Simulation summary

ZrTaN3 (space group Pnma), (100) surface, 5.7 Å film
functional: PBEsol
ionization potential: 5.6 eV

As2O3, neutral Vac_O (site 2 of 3) in a sheet, simulation box of 20 atoms
functional: HSE12
theoretical widest gap near the Fermi level: 4.039 eV
theoretical gap between filled and empty levels: 4.039 eV

TiRuAgAl (space group No. 119), (100) surface, 7.5-Å-thick slab
functional: PBEsol
density of states within about 0.2 eV of the Fermi level: 0.548 states/eV per atom

TiNiSi2 (space group No. 129), (100) surface, 10.7-Å-thick slab
functional: HSE06
theoretical band gap: 0.0 eV

HfZrSn2S8 (space group No. 119), neutral Hf_i, 24-atom simulation cell, with respect to the elemental phases
functional: r2SCAN
formation energy: -1.1 eV

Nb2Pt2S7Br (space group No. 8), two solute atoms near each other
functional: rVV10
remark: doubtful: the average over energy may be far from the value at the Fermi level itself, and can even change the other way
density of states within about 0.4 eV of the Fermi level: 0.429 states/eV per atom

GdVO4 (space group No. 141), Zr_V, Zr doping level: 16.7%
functional: r2SCAN
net spin moment of the cell: 41 μB
largest spin moment on one atom: 6.938 μB

MoF5 (space group No. 15), neutral Ar_i, simulation box of 36 atoms
functional: LDA
net spin moment of the cell: 6 μB
largest spin moment on one atom: 1.403 μB

NbNi4Al5 (space group No. 123), (101) surface, 8.4-Å-thick slab
functional: HSE06
work function: 4.3 eV

Ag4HgGe2S7 (space group No. 9), Si_Ge (site 1 of 2), 1 out of 4
functional: r2SCAN
lattice constant a: 17.53 Å
lattice constant b: 6.786 Å
lattice constant c: 10.58 Å
mean distance from the doped site to its 4 nearest neighbours: 2.146 Å
change in volume per atom: -1.034 %

GeO (space group No. 29), 2D form, thickness 1 layer
functional: TM
remark: doubtful: the result may have an error that comes from the set-up or the analysis
electron affinity: 3.1 eV

IrAu8 (space group I4/mmm), (110) surface, 18.2 Å film
functional: r2SCAN
work function: 5.1 eV